* Cu in Fm-3m, atomic chlorine adsorbed on the (111) surface, (557) vicinal, no reconstruction, ⟨110⟩/{100} steps, terrace width 12.4 Å, Cl at step sites 7.6 Å apart along the edge, coordination: 2 Cu_edge + 1 Cu_terrace: DFT (PBEsol) (remark: converged only to about 0.04 eV) change in the work function from the clean surface's 0.21 eV
* Ru in P63/mmc, In impurity on the (0001) surface, unreconstructed vicinal (01-19) surface with alternating A and B steps, mean terrace width 10.5 Å, In adatom attached to the close-packed B step (triangular microfacet), one In per 8.1 Å of step length: DFT (PBEsol) (remark: converged only to about 0.04 eV) change in the work function from the clean surface's -0.05 eV